Simulation summary

Crystal; Case; Functional; Remark; Al–N bond length at the defect (64-site supercell, single k-point) [Å]; Total spin magnetic moment [Bohr magnetons]
zinc-blende ZnTe; pair made of a substitutional aluminum impurity at the zinc site and a substitutional nitrogen impurity at the tellurium site, 0 charge state, C_3v configuration; r2SCAN; further local modes may be missing; 1.873; 0